TlHgInCl6 (space group P312) was studied in GW (G₀W₀@r²SCAN), where its calculated largest E<sub>g</sub> near the Fermi energy equals 4.607 eV and its calculated E<sub>LUMO</sub> − E<sub>HOMO</sub> equals 4.607 eV.